DFT results

Co at the Hf position in zircon-type HfSiO$_{4}$ (total magnetic moment 4 μB for q = -1 and 3 μB for q = -2) was studied in HISS, where its configuration coordinate displacement ΔQ for the -1/-2 transition equals 2.33 amu^½ Å and its max. atomic displacement, -1/-2 equals 0.18 Å.
N on O's site next to Zn on Ga's site in InGaZnO4 [P2/m] (with its cations ordered, on the O site with 2 Ga + 2 Zn neighbours at a mean 1.99 Å, net spin 2 μB at charge +2 and 1 μB at charge +1, in a metastable form at charge +1) was studied in r²SCAN (remark: one charge is never the lowest (negative U)), where its configuration coordinate displacement ΔQ for the +2/+1 transition equals 3.27 amu^½ Å and its max. atomic displacement, +2/+1 equals 0.20 Å.
Within HSE06, an H interstitial defect near the Al$_{2}$SiO$_{5}$–GaN(0001) interface (a-Al$_{2}$SiO$_{5}$ on N-face GaN(000$\bar{1}$), interface 2, 3.3 Å into the a-Al$_{2}$SiO$_{5}$, 1 O neighbours for q = +1, 2 Al for q = -1) (remark: one site in one model; a metastable level; includes a wider rearrangement of the stack; not converged with the cell's size; this method missed its lab check; includes rebonding) is found to have a configuration coordinate displacement ΔQ for the 0/-1 transition of 16.9 amu^½ Å.
Ba at the Hf position paired with a missing O atom in monoclinic HfO$_{2}$ (at the O site with 3 Hf neighbors (average distance 2.08 Å), spin moment 0 μB in the -2 charge state and 1 μB in the -3 charge state) was studied in r²SCAN (remark: one charge would lose its carrier to a band), where its configuration coordinate displacement ΔQ for the -2/-3 transition equals 2.07 amu^½ Å and its max. atomic displacement, -2/-3 equals 0.11 Å.
A missing Ge atom paired with H in an interstitial position in zinc-blende Si$_{0.5}$Ge$_{0.5}$ [F$\bar{4}$3m] (alloy with ordered site occupancy, spin-only moment 0 μ_B at charge state -1, 1 μ_B at charge state -2) was studied in r²SCAN (remark: the same atoms are lower as another defect; the spin is unsure), where its configuration coordinate displacement ΔQ for the -1/-2 transition equals 2.94 amu^½ Å and its max. atomic displacement, -1/-2 equals 0.28 Å.
Within HSE06, interstitial F near the interface of SiO2 on Si(001) (model 2) (1.3 Å into the Si from interface 1, bonded to 2 Si at charge +1, bonded to 1 Si at charge -1) (remark: one site in one model; includes a wider rearrangement of the stack; its rebonding leaves an atom further out short of a bond; the defect moves or rebonds away from this site; its depth differs with its charge; this method missed its lab check; includes rebonding) is found to have a configuration coordinate displacement ΔQ for the +1/-1 transition of 19.6 amu^½ Å.
Within DD-r²SCAN, Bi on Si's site next to interstitial Cl in diamond cubic Si [Fd-3m] (net spin 0 μB at charge +2 and 1 μB at charge +1) (remark: one charge is never the lowest (negative U); the pair isn't bound at some charges) is found to have a configuration coordinate displacement ΔQ for the +2/+1 transition of 2.32 amu^½ Å and a max. atomic displacement, +2/+1 of 0.32 Å.
A S-vacancy complex in C [Fd$\bar{3}$m] (total magnetic moment 1 μB for q = -1 and 0 μB for q = -2) was studied in DD-r²SCAN, where its configuration coordinate displacement ΔQ for the -1/-2 transition equals 0.44 amu^½ Å and its max. atomic displacement, -1/-2 equals 0.04 Å.